DFT results

CaTa2O6 (space group P4/mmm) was studied in DD-RSH-CAM, where its theoretical smallest direct gap equals 5.115 eV.
MgB2C2 (space group I4/mcm) was studied in r2SCAN meta-GGA, where its theoretical smallest direct gap equals 1.722 eV.
Within DD-RSH-CAM, KCaBiI₆ (space group P312) (-0.8% (0001) biaxial strain) is found to have a theoretical smallest direct gap of 4.566 eV.
Sr₂F₂ClBr (space group P4mm) was studied in HSE06 hybrid DFT, where its theoretical smallest direct gap equals 6.903 eV.
Within DSH, Na₂SrGeI₆ (space group R3) (constrained to the Na₂SrSnI₆ lattice) is found to have a theoretical smallest direct gap of 4.682 eV.
Cs₂H₂S (space group I4/mmm) was studied in DSH, where its theoretical smallest direct gap equals 4.854 eV.
SiGe (space group I212121) was studied in HSE12, where its theoretical smallest direct gap equals 1.429 eV.
Na2TaBiO6 (space group R3) (+1.6% biaxial strain in the (0001) plane) was studied in HSE06 hybrid DFT, where its theoretical smallest direct gap equals 2.880 eV.